First-principles data

When an O atom (bonded to 3 In and 1 Ga; 3.22 Å from the defect) at interstitial H (charge -1; as a hydroxyl; nearest metals In at 2.3 Å, Zn at 2.4 Å, In at 2.5 Å, Zn at 2.5 Å and In at 2.7 Å) in amorphous In-Ga-Zn oxide (In:Ga:Zn = 4:1:1) is calculated with HSE06 on r²SCAN geometries (remark: such values missed their lab check; a learned potential made the glass; it may ionize in a larger cell; metals trap two of the electrons, and in HSE06 such forms are almost never as stable as charge +1), the ¹⁷O quadrupolar coupling constant C_Q is 3.14 MHz.

When an O atom (bonded to 2 In, 1 Ga and 1 Zn at 1.86 to 2.23 Å) in non-crystalline In–Ga–Zn oxide with [In]:[Ga]:[Zn] = 2:2:1 (defect-free, quenched sample 1) is calculated with HSE06 on r²SCAN geometries (remark: such values missed their lab check; a learned potential made the glass), the ¹⁷O quadrupolar coupling constant C_Q is 0.95 MHz.

We ran LAK on r²SCAN geometries on an O atom (bonded to 2 In and 1 Zn; 2.48 Å from the defect) at an O vacancy holding two H (charge +2; as one H on metal and a hydroxyl; the missing O was bonded to 2 In and 1 Ga; nearest metals Ga at 1.8 Å, In at 2.1 Å, In at 3.0 Å, Ga at 3.7 Å and Ga at 3.7 Å) in glassy InGaZnO4 (remark: such values missed their lab check; a learned potential made the glass) and found that its ¹⁷O quadrupolar coupling constant C_Q is 3.58 MHz.

When an O atom (bonded to 2 In and 2 Zn; 2.99 Å from the defect) at an O vacancy (charge +2; the missing O was bonded to 2 In and 2 Zn; nearest metals Zn at 2.3 Å, In at 2.6 Å, Zn at 2.8 Å, In at 2.8 Å and Ga at 3.1 Å) in non-crystalline In–Ga–Zn oxide with [In]:[Ga]:[Zn] = 5:1:3 is calculated with r2SCAN (remark: such values missed their lab check; a learned potential made the glass; includes a lasting rearrangement of the glass; the sign means little, as η is near 1), the ¹⁷O quadrupolar coupling constant C_Q is 2.02 MHz and the quadrupolar asymmetry is 0.92.

When an O atom (bonded to 1 In and 2 Ga; 2.75 Å from the defect) at an O vacancy (charge +2; the missing O was bonded to 1 In and 2 Ga; nearest metals Ga at 2.1 Å, Ga at 2.3 Å, Ga at 2.5 Å, In at 2.9 Å and Ga at 2.9 Å) in non-crystalline In–Ga–Zn oxide with [In]:[Ga]:[Zn] = 1:4:1 is calculated with r2SCAN (remark: such values missed their lab check; a learned potential made the glass), the ¹⁷O quadrupolar coupling constant C_Q is 6.27 MHz and the quadrupolar asymmetry is 0.41.

When an O atom (bonded to 2 In and 2 Zn; 3.10 Å from the defect) at interstitial H (charge -1; as H on metal; nearest metals In at 1.7 Å, Ga at 2.6 Å, Zn at 2.7 Å, Ga at 2.8 Å and Zn at 3.1 Å) in non-crystalline In–Ga–Zn oxide with [In]:[Ga]:[Zn] = 2:1:3 is calculated with r2SCAN (remark: such values missed their lab check; a learned potential made the glass; usually not the lowest form at this charge; includes a lasting rearrangement of the glass), the ¹⁷O quadrupolar coupling constant C_Q is 2.44 MHz and the quadrupolar asymmetry is 0.88.

When an O atom (bonded to 2 In and 1 Zn; 3.08 Å from the defect) at an O vacancy holding one H (charge -1; as H on metal; the missing O was bonded to 3 In and 1 Ga; nearest metals Ga at 1.4 Å, In at 2.0 Å, In at 2.5 Å, In at 3.6 Å and Ga at 3.9 Å) in amorphous In-Ga-Zn oxide (In:Ga:Zn = 3:1:1) is calculated with HSE06 on r²SCAN geometries (remark: such values missed their lab check; a learned potential made the glass; metals trap two of the electrons, and in HSE06 such forms are almost never as stable as charge +1), the ¹⁷O quadrupolar coupling constant C_Q is 5.17 MHz.

When an O atom (bonded to 2 In, 1 Ga and 1 Zn at 1.84 to 2.47 Å) in non-crystalline In–Ga–Zn oxide with [In]:[Ga]:[Zn] = 1:2:1 (defect-free, quenched sample 3) is calculated with HSE06 on r²SCAN geometries (remark: such values missed their lab check; a learned potential made the glass; the sign means little, as η is near 1), the ¹⁷O quadrupolar coupling constant C_Q is -3.02 MHz.

We ran HSE06 on r²SCAN geometries on an O atom (bonded to 2 In and 2 Zn; 2.39 Å from the defect) at interstitial H (charge -1; as H on metal; nearest metals Zn at 1.6 Å, In at 2.0 Å, Zn at 2.3 Å, Zn at 2.8 Å and In at 3.3 Å) in amorphous In-Zn oxide (In:Zn = 1:2) (remark: such values missed their lab check; a learned potential made the glass; usually not the lowest form at this charge) and found that its ¹⁷O quadrupolar coupling constant C_Q is 2.78 MHz.

When an O atom (bonded to 3 In and 1 Ga at 2.02 to 2.13 Å) in In-Ga-O in the amorphous phase (In:Ga at. ratio 3:1) (defect-free, quenched sample 1) is calculated with HSE06 on r²SCAN geometries (remark: such values missed their lab check; a learned potential made the glass), the ¹⁷O quadrupolar coupling constant C_Q is 0.37 MHz.

When an O atom (bonded to 1 In, 1 Ga and 1 Zn; 2.74 Å from the defect) at an O vacancy (charge +2; the missing O was bonded to 1 In, 2 Ga and 1 Zn; nearest metals Ga at 1.9 Å, Ga at 2.2 Å, Zn at 2.3 Å, In at 2.7 Å and Ga at 3.0 Å) in non-crystalline In–Ga–Zn oxide with [In]:[Ga]:[Zn] = 2:3:1 is calculated with HSE06 on r²SCAN geometries (remark: such values missed their lab check; a learned potential made the glass), the ¹⁷O quadrupolar coupling constant C_Q is 6.15 MHz.

When an O atom (bonded to 3 Ga at 1.89 to 2.00 Å) in Ga-Zn-O in the amorphous phase (Ga:Zn at. ratio 5:1) (defect-free, quenched sample 1) is calculated with HSE06 on r²SCAN geometries (remark: such values missed their lab check; a learned potential made the glass), the ¹⁷O quadrupolar coupling constant C_Q is 5.83 MHz.

When an O atom (bonded to 1 In and 3 Zn; 3.18 Å from the defect) at an O vacancy (charge +2; the missing O was bonded to 1 In, 1 Ga and 1 Zn; nearest metals Ga at 1.9 Å, In at 2.1 Å, Zn at 2.3 Å, Zn at 3.2 Å and Zn at 3.3 Å) in non-crystalline In–Ga–Zn oxide with [In]:[Ga]:[Zn] = 1:1:4 is calculated with HSE06 on r²SCAN geometries (remark: such values missed their lab check; a learned potential made the glass; includes a lasting rearrangement of the glass), the ¹⁷O quadrupolar coupling constant C_Q is -2.89 MHz.

We ran r2SCAN on an O atom (bonded to 1 Ga and 2 Zn at 1.83 to 1.96 Å) in amorphous In-Ga-Zn oxide (In:Ga:Zn = 1:3:2) (defect-free, quenched sample 2) (remark: such values missed their lab check; a learned potential made the glass) and found that its ¹⁷O quadrupolar coupling constant C_Q is 5.06 MHz and its quadrupolar asymmetry is 0.86.

We ran LAK on r²SCAN geometries on an O atom (bonded to 3 In and 1 Zn; 3.46 Å from the defect) at an O vacancy (charge 0; the missing O was bonded to 1 In and 2 Ga; nearest metals In at 1.5 Å, Ga at 1.7 Å, Ga at 2.8 Å, Zn at 3.2 Å and Zn at 3.3 Å) in non-crystalline In–Ga–Zn oxide with [In]:[Ga]:[Zn] = 2:1:1 (remark: such values missed their lab check; a learned potential made the glass) and found that its ¹⁷O quadrupolar coupling constant C_Q is 1.09 MHz.

When an O atom (bonded to 2 In and 2 Ga; 3.40 Å from the defect) at an O vacancy (charge 0; the missing O was bonded to 3 In and 1 Ga; nearest metals In at 1.7 Å, In at 2.0 Å, Ga at 2.2 Å, In at 2.7 Å and Ga at 3.3 Å) in amorphous In-Ga oxide (In:Ga = 2:1) is calculated with r2SCAN (remark: such values missed their lab check; a learned potential made the glass; includes a lasting rearrangement of the glass), the ¹⁷O quadrupolar coupling constant C_Q is -2.18 MHz and the quadrupolar asymmetry is 0.37.

We ran LAK on r²SCAN geometries on an O atom (neighbours Ga at 1.78 Å (which has 3 O), Zn at 1.96 Å (4 O), Zn at 2.02 Å (4 O); 3.41 Å from the defect) at an O vacancy (charge +2; the missing O was bonded to 1 In, 1 Ga and 2 Zn; nearest metals Zn at 2.4 Å, In at 2.5 Å, Zn at 2.7 Å, Zn at 2.9 Å and Ga at 3.0 Å) in amorphous In-Ga-Zn oxide (In:Ga:Zn = 1:1:2) (remark: such values missed their lab check; a learned potential made the glass; includes a lasting rearrangement of the glass) and found that its ¹⁷O quadrupolar coupling constant C_Q is 4.43 MHz and its quadrupolar asymmetry is 0.65.

We ran HSE06 on r²SCAN geometries on an O atom (neighbours Ga at 2.01 Å (which has 5 O), In at 2.19 Å (5 O), In at 2.21 Å (6 O), Ga at 2.31 Å (4 O); 2.3 Å from the defect) at an O vacancy holding one H (charge +1; as H on metal; the missing O was bonded to 3 In and 1 Ga; nearest metals Ga at 1.8 Å, In at 2.3 Å, In at 2.4 Å, Ga at 3.2 Å and In at 3.3 Å) in In-Ga-O in the amorphous phase (In:Ga at. ratio 1:1) (remark: such values missed their lab check; a learned potential made the glass) and found that its ¹⁷O quadrupolar coupling constant C_Q is 3.51 MHz and its quadrupolar asymmetry is 0.83.

When an O atom (bonded to 4 Ga; 3.39 Å from the defect) at interstitial H (charge +1; as a hydroxyl; nearest metals Ga at 2.5 Å, Ga at 2.7 Å, Ga at 2.8 Å, Ga at 2.8 Å and Ga at 2.8 Å) in glassy Ga2O3 is calculated with HSE06 on r²SCAN geometries (remark: such values missed their lab check; a learned potential made the glass), the ¹⁷O quadrupolar coupling constant C_Q is 2.87 MHz.

When an O atom (bonded to 2 In and 1 Zn; 2.87 Å from the defect) at interstitial H (charge -1; as H on metal; nearest metals Zn at 1.6 Å, Zn at 1.7 Å, Zn at 2.6 Å, Zn at 2.6 Å and Zn at 2.8 Å) in In-Zn-O in the amorphous phase (In:Zn at. ratio 1:3) is calculated with r2SCAN (remark: such values missed their lab check; a learned potential made the glass; usually not the lowest form at this charge; includes a lasting rearrangement of the glass), the ¹⁷O quadrupolar coupling constant C_Q is 5.40 MHz and the quadrupolar asymmetry is 0.28.

We ran r²SCAN with semicore states on an O atom (bonded to 1 In, 1 Ga and 1 Zn at 1.86 to 2.16 Å) in non-crystalline In–Ga–Zn oxide with [In]:[Ga]:[Zn] = 4:2:3 (defect-free, quenched sample 3) (remark: such values missed their lab check; a learned potential made the glass) and found that its ¹⁷O quadrupolar coupling constant C_Q is 4.68 MHz.

When an O atom (bonded to 3 In and 1 Zn at 1.92 to 2.27 Å) in non-crystalline In–Ga–Zn oxide with [In]:[Ga]:[Zn] = 2:1:2 (defect-free, quenched sample 4) is calculated with LAK on r²SCAN geometries (remark: such values missed their lab check; a learned potential made the glass), the ¹⁷O quadrupolar coupling constant C_Q is 1.26 MHz.

When an O atom (bonded to 2 In and 1 Ga; 3.07 Å from the defect) at an O vacancy holding one H (charge +1; as H on metal; the missing O was bonded to 2 In, 1 Ga and 1 Zn; nearest metals Ga at 1.9 Å, Zn at 2.5 Å, In at 2.7 Å, In at 3.1 Å and In at 3.6 Å) in non-crystalline In–Ga–Zn oxide with [In]:[Ga]:[Zn] = 3:2:1 is calculated with LAK on r²SCAN geometries (remark: such values missed their lab check; a learned potential made the glass), the ¹⁷O quadrupolar coupling constant C_Q is 5.03 MHz.

When an O atom (bonded to 4 In; 3.31 Å from the defect) at interstitial H (charge -1; as a hydroxyl; nearest metals In at 2.6 Å, In at 2.6 Å, In at 2.8 Å, In at 2.9 Å and In at 3.0 Å) in amorphous In-Ga-Zn oxide (In:Ga:Zn = 10:1:1) is calculated with LAK on r²SCAN geometries (remark: such values missed their lab check; a learned potential made the glass; it may ionize in a larger cell; metals trap two of the electrons, and in HSE06 such forms are almost never as stable as charge +1; includes a lasting rearrangement of the glass), the ¹⁷O quadrupolar coupling constant C_Q is -2.16 MHz.

We ran HSE06 on r²SCAN geometries on an O atom (bonded to 2 In and 1 Zn; 2.98 Å from the defect) at an O vacancy holding one H (charge +1; as H on metal; the missing O was bonded to 2 In and 1 Zn; nearest metals In at 2.0 Å, Zn at 2.1 Å, In at 2.2 Å, In at 3.1 Å and Zn at 3.7 Å) in In-Zn-O in the amorphous phase (In:Zn at. ratio 1:1) (remark: such values missed their lab check; a learned potential made the glass; the sign means little, as η is near 1) and found that its ¹⁷O quadrupolar coupling constant C_Q is -4.80 MHz.

We ran HSE06 on r²SCAN geometries on an O atom (bonded to 4 In; 3.55 Å from the defect) at interstitial H (charge -1; as a hydroxyl; nearest metals In at 2.6 Å, In at 2.6 Å, In at 2.8 Å, In at 2.9 Å and In at 3.0 Å) in glassy In2O3 (remark: such values missed their lab check; a learned potential made the glass; it may ionize in a larger cell; metals trap two of the electrons, and in HSE06 such forms are almost never as stable as charge +1; includes a lasting rearrangement of the glass) and found that its ¹⁷O quadrupolar coupling constant C_Q is -3.23 MHz.

We ran LAK on r²SCAN geometries on an O atom (bonded to 2 Ga and 1 Zn; 3.44 Å from the defect) at an O vacancy (charge +2; the missing O was bonded to 1 Ga and 2 Zn; nearest metals Ga at 1.8 Å, Zn at 2.1 Å, Zn at 2.2 Å, Ga at 3.2 Å and Zn at 3.5 Å) in Ga-Zn-O in the amorphous phase (Ga:Zn at. ratio 1:1) (remark: such values missed their lab check; a learned potential made the glass) and found that its ¹⁷O quadrupolar coupling constant C_Q is 4.54 MHz.